At the ωB97M-V/C-PCM//B3LYP-D4 level, Si–O bond cleavage in Si(OH)F2-OSi(OH)3 (a cluster model of SiO2) by HF in aqueous solution (3 additional explicit H₂O, etchant at 1 mol L⁻¹, associative reaction path) (remark: this method missed its lab check) shows a Gibbs energy barrier at 25 °C (largest rise from the reactants or any minimum reached first) of 34.8 kJ/mol and a log10 of the Eyring rate per bond in s⁻¹ (25 °C, 1 mol/L of etchant) of 6.7.